Calculated properties

Sc2 Se1 Si1 in R-3m | DFT-HSE06 | E_f: -1.32 eV atom⁻¹